{"formula": "amorphous SiO₂ with 4.1 Si-CH₃ groups/nm²", "case": "C atom (bonded to 3 H and N; one of 2 alike) of intact adsorbed 1,3-dimethylimidazol-2-ylidene, surface coverage 0.69 nm⁻²", "xc": "PBEsol ΔSCF on r2SCAN+rVV10 geometries", "remark": "not checked against measurements; one small patch, and a learned potential made the glass", "core-level C 1s binding-energy shift (relative to C bonded to 3 H and N in gaseous IMe) [eV]": -0.55}
{"formula": "indium gallium zinc oxide", "sg": "#10", "case": "Zn vacancy adjacent to a H interstitial defect, cation-ordered cell, M = 1 μB at charge 0, M = 0 μB at charge -1", "xc": "hybrid DFT (HSE06)", "remark": "one charge is never the lowest (negative U); the carrier changes its orbital on the way; such barriers missed their lab check, and real ones can be far lower", "height of the crossing point above the initial-state minimum in the configuration coordinate diagram, electron capture at q = 0 [eV]": 0.16}
{"formula": "monoclinic hafnium(IV) oxide", "case": "Cr dopant on a Hf site, charge 0, spin 1, about C1 symmetry, nucleus: Cr with 6 O at 1.80 to 2.28 Å, part of the defect and with the most spin", "xc": "r2SCAN on HSE06 geometries", "remark": "not checked against measurements", "C_Q(⁵³Cr) [MHz]": 20.1}
{"formula": "•Si≡N3 defect near the interface of Si₃N₄ on polar-face Al₀.₂₅Ga₀.₇₅N", "case": "5.1 Å into the amorphous Si3N4 from interface 2, the N face, (000-1), of Al0.25Ga0.75N against Si3N4, total charge 0, reaction: Si-H + H′2 → Si-H′ + HH′", "xc": "HISS", "remark": "one path at one site in one model; not checked against measurements", "E_IS − [E(neutral passivated site) + E(H₂, gas)] [eV]": 0.43, "E(TS) w.r.t. isolated passivated site (q = 0) + gas-phase H₂ [eV]": 2.97}
{"formula": "AlMe2Cl on the (110) face of bare W", "case": "coverage 0.88 per nm², reacted: split into AlC2H6 (on W) and Cl (on W), 1 Al-Cl bond opened", "xc": "rev-vdW-DF2", "remark": "the same calculation in r2SCAN+rVV10 missed its lab check; counts from the monomer, though the vapour can be largely dimers; other products may be lower", "E_ads for reactive adsorption from the gas phase (negative if exothermic) [eV]": -2.43}
{"formula": "the aqueous cleavage of the Si-Cl bond of SiH(SiH3)2-Cl (a cluster model of silicon after a halogen's etch) by water (helped by HF)", "case": "3 further explicit waters, etchant at 1 mol/L, associative path", "xc": "ωB97M-V/C-PCM//B3LYP-D4", "remark": "this method missed its lab check; rough, as its top isn't a saddle", "overall free-energy barrier ΔG‡ (25 °C, largest climb from the reactants or any earlier minimum) [kJ mol⁻¹]": 42.1, "log10 of the Eyring rate constant per bond (s⁻¹) at 25 °C and 1 M etchant": 5.4}
{"formula": "aqueous cleavage of the Si-O bond of Si(OH)2-O in the ring Si(OH)2O(Si(OH)2O)2 (a cluster model of strained SiO2) by HF with H3O⁺", "case": "microsolvated by 3 additional H2O, c(preassociated etchant) = 1 mol/L, associative path", "xc": "ωB97M-V/SMD//B3LYP-D4", "remark": "this method missed its lab check", "electronic energy change from the isolated reactants to the product complex [kJ mol⁻¹]": -84.7}
{"formula": "AlCl₃ adsorbed on fluorinated wurtzite ZnO(0001), with 5.6 bridging F per nm²", "case": "coverage 0.92 per nm², reacted: split into AlCl2 (on F and Zn) and Cl (on Zn), 1 Al-Cl bond opened", "xc": "ωB97M-V//r2SCAN+rVV10", "remark": "not checked against measurements; the slab has an unscreened polarization field; counts from the monomer, though the vapour can be largely dimers; other products may be lower", "E_ads for reactive adsorption from the gas phase (negative if exothermic) [eV]": -4.08}
{"formula": "gas-phase reaction GeMe3(OMe) → GeMe2(OMe) + Me", "xc": "PBE0-D3(BJ)", "interatomic distance from germanium to the carbon atom of the leaving ligand in the reactant [Å]": 1.947, "total bond order to the leaving ligand (Wiberg-Mayer analysis)": 0.88, "relaxed bond stiffness (inverse compliance) of the bond being cleaved [N/m]": 257, "Σq_Bader over the atoms of the leaving ligand, reactant state [e]": -0.39, "D_e (frozen fragment geometries) [kJ mol⁻¹]": 374}
{"formula": "gas-phase reaction SiMe3(nBu) → SiMe3 + nBu", "xc": "PBE0-D3(BJ)", "interatomic distance from silicon to the carbon atom of the leaving ligand in the reactant [Å]": 1.882, "total bond order to the leaving ligand (Wiberg-Mayer analysis)": 0.87, "relaxed bond stiffness (inverse compliance) of the bond being cleaved [N/m]": 276, "Σq_Bader over the atoms of the leaving ligand, reactant state [e]": -0.70, "D_e (frozen fragment geometries) [kJ mol⁻¹]": 406}
{"formula": "atomic Cu adsorbed on Al-terminated θ-CuAl2(001) precovered with 3.4 CH3CH(CH2)CH3 per nm²", "case": "A = 1.46 nm²", "xc": "r2SCAN+rVV10//rev-vdW-DF2", "remark": "the same calculation in rev-vdW-DF2 missed its lab check on clean surfaces; the surface itself rearranges", "formation energy, Cu(s) reference [eV]": -0.17, "adsorption energy penalty vs. the clean surface (positive = weaker binding) [eV]": -0.57}
{"formula": "amorphous Ga₂O₃ (a-Ga₂O₃)", "case": "Ga atom (with a share of the trapped electrons; neighbours O at 1.95, 1.97, 1.98 and 2.21 Å; nearest metal Ga at 2.51 Å; 3.36 Å from the defect) at interstitial H (charge -1; as a hydroxyl; nearest metals Ga at 2.4 Å, Ga at 2.6 Å, Ga at 2.7 Å, Ga at 2.8 Å and Ga at 2.9 Å)", "xc": "LAK on r2SCAN geometries", "remark": "such values missed their lab check; a learned potential made the glass; metals trap two of the electrons, and in HSE06 such forms are almost never as stable as charge +1; includes a lasting rearrangement of the glass", "gallium-71 quadrupolar coupling C_Q [MHz]": -19.3, "EFG asymmetry parameter η": 0.35}
{"formula": "ordered Hf₀.₅Zr₀.₅O₂", "sg": "#65", "case": "S dopant on an O site, site 4j, CN = 2 Hf + 1 Zr, ⟨d⟩ = 2.10 Å, each μ taken from the pure element", "xc": "r2SCAN with HSE06 band edges", "remark": "not checked against measurements", "formation energy (E_F = E_g/2) [eV]": 4.71, "q minimizing the formation energy E_f(q) at E_F = E_g/2 above the VBM [e]": 0.00}
{"formula": "Co native oxide surface model: wurtzite CoO(0001), 5.7 OH/nm², all bridging", "case": "reaction O-H* + Mo(NMe2)4 → O-Mo(NMe2)3* + HNMe2 (Mo(NMe2)4 = tetrakis(dimethylamido)molybdenum), supercell area of 1.40 nm²", "xc": "r2SCAN+rVV10", "H–N separation at the saddle point for the bond that forms [Å]": 1.59, "Mo–O separation at the saddle point for the bond that forms [Å]": 2.18, "d_TS(O–H) of the bond cleaved in the reaction [Å]": 1.05, "d_TS(Mo–N) of the bond cleaved in the reaction [Å]": 2.18, "lower limit of the transition-state imaginary frequency [cm^-1]": 88, "zero-point energy difference between the transition state and the separated reactants [eV]": 0.00}
{"formula": "amorphous ternary oxide containing indium and zinc in a mole ratio of 1 to 3", "case": "Zn atom (bonded to 4 O at 1.92 to 1.99 Å), no defects, quench #3", "xc": "r2SCAN with semicore states", "remark": "such values missed their lab check; a learned potential made the glass", "C_Q(⁶⁷Zn) [MHz]": -15.2}
{"formula": "aluminum–thallium neutral-atom pair in isolation", "case": "lowest state found, head-on (180° c.m. scattering), c.m. energies", "xc": "scalar-relativistic Hartree-Fock", "remark": "not checked against measurements; lacks spin-orbit coupling, which matters here", "distance of closest approach r_0 at E = 1 eV [Å]": 2.146, "distance of closest approach r_0 at E = 3 eV [Å]": 1.939, "distance of closest approach r_0 at E = 10 eV [Å]": 1.651, "distance of closest approach r_0 at E = 30 eV [Å]": 1.363, "distance of closest approach r_0 at E = 100 eV [Å]": 1.068}
{"formula": "aluminium arsenide", "case": "Si dopant on an Al site, charge-state-specific ground-state geometry", "xc": "DD-r2SCAN", "remark": "not checked against measurements", "V_rel (q = +1, E_F = VBM) [Å³]": -4.3, "relaxation volume of the defect with charge +1, electron chemical potential at the CBM [Å³]": -7.2, "strain derivative of the defect formation energy, dE_f/dε, for biaxial tension in the (001) plane, q = +1, E_F at the VBM [meV/%]": 22, "rate of change of formation energy with axial tensile strain, stress applied along [110] only, charge +1, electron chemical potential at the valence band maximum [meV/%]": 11}
{"formula": "4H-carborundum", "case": "Er dopant on a Si site, 4H polytype, quasicubic silicon site, -1 charge state, without phonon-electron scattering, orientational average", "xc": "HSE06 (partly with r2SCAN force constants) + T-matrix and Boltzmann transport", "remark": "the same calculation in r2SCAN missed its lab check on dopants that give free carriers; the defect's scattering is probably a little low; rough, as it's largely extrapolated to long waves; from a small supercell, whose images affect the defect strongly", "lattice thermal conductivity κ_L (300 K, 1e21 defects/cm³) [W/m·K]": 37.6}
{"formula": "bare Rh(111) surface", "case": "surface Rh atom (bonded to 9 Rh, and to P of the adsorbate; 0.2 Å above the adsorbate-free surface's top heavy atom) beside intact adsorbed PH3, surface coverage 1.01 nm⁻²", "xc": "r2SCAN+rVV10", "remark": "at best metastable, as a reacted form is lower", "minimum Rh–Rh bond length [Å]": 2.70, "longest Rh-Rh bond distance [Å]": 2.76, "substrate–adsorbate bond distance d(Rh–P) [Å]": 2.19}
{"formula": "an extra In atom in porous organosilicate glass (SiCOH) with two methyl groups to three Si", "case": "charge +1, mean over cells", "xc": "PBEsol on r2SCAN geometries", "remark": "not checked against measurements; the glass is a bond-switching model", "activation barrier for moving 10 Å from the ground-state site [eV]": 0.41}
{"formula": "bromine–ruthenium neutral-atom pair in isolation", "case": "lowest-energy spin-unrestricted solution found", "xc": "scalar-relativistic r2SCAN", "mean-square total spin ⟨S²⟩ at a distance of 0.3 Å": 0.75, "mean-square total spin ⟨S²⟩ at a distance of 0.35 Å": 0.75, "mean-square total spin ⟨S²⟩ at a distance of 0.4 Å": 0.75, "mean-square total spin ⟨S²⟩ at a distance of 0.45 Å": 0.76, "mean-square total spin ⟨S²⟩ at a distance of 0.5 Å": 0.76, "mean-square total spin ⟨S²⟩ at a distance of 0.6 Å": 0.76}
{"formula": "pristine (100) surface of TiN", "case": "reaction Ru(PhEt)(Et-chd) → Ru(PhEt)* + Et-chd* (Ru(PhEt)(Et-chd) = (1-ethyl-1,4-cyclohexadiene)(ethylbenzene)ruthenium), 10 Pa gas pressure, 1.16 nm² cell", "xc": "transition-state theory on r2SCAN+rVV10", "remark": "this method missed its lab check on sticking probabilities; a lower path may exist; a lower, reacted state exists; crowded by its periodic images; other bonds change too; the saddle may be that of another motion", "Arrhenius activation energy at 250 °C, relative to the adsorbed state [eV]": 1.35, "lg(A/s⁻¹) for the forward reaction of the adsorbed reactant, T = 250 °C": 13.0, "log10 of the rate constant from the adsorbed state in s⁻¹ at 250 °C": 0.0, "common logarithm of the rate coefficient for the reverse process (per second) at 250 °C": -9.4, "lg of the reactive collision probability at the surface at 250 °C": -6.9}
{"formula": "amorphous ternary oxide containing indium and zinc in a mole ratio of 2 to 1", "case": "Zn atom (neighbours O at 1.86, 1.98, 2.03 and 2.15 Å; H at 1.75 Å; nearest metal Zn at 3.04 Å; 1.75 Å from the defect) at interstitial H (charge 0; as H on metal; nearest metals Zn at 1.7 Å, In at 2.1 Å, Zn at 3.0 Å, Zn at 3.3 Å and In at 3.4 Å)", "xc": "DFT (r2SCAN)", "remark": "a learned potential made the glass; the structure isn't a minimum in HSE06; this form is never the stable one in HSE06", "atomic s spin population ρ_s in the PAW sphere [electrons]": -0.016, "p component of the local spin magnetization in the PAW sphere [electrons]": 0.000, "on-site d spin population (PAW sphere) [electrons]": 0.092}
{"formula": "aqueous cleavage of the Ge-Si bond of Ge(OSiH3)3-SiH3 (a cluster model of SiGe under its native oxide) by water", "case": "model with 3 extra explicit waters, reacting directly in pure water without forming an adduct", "xc": "LC-ωPBE-D3(BJ)/SMD//B3LYP-D4", "remark": "this method missed its lab check; the change with temperature is unreliable; ωB97M-V's barriers for Ge and SiGe are far above those from measured etch rates", "log10 of the per-bond transition state theory rate in s⁻¹ at 80 °C in pure H2O": -16.3, "log10 of the per-bond transition state theory rate in s⁻¹ at 160 °C in pure H2O": -12.5}